{"compound": "Sr2PO3N", "space_group": "Pnma, orthorhombic", "method": "DFT (r2SCAN)", "convex hull distance ΔE_hull [meV/atom]": 0.0, "cohesive energy [eV per atom]": 5.54, "density [g/cm^3]": 4.56}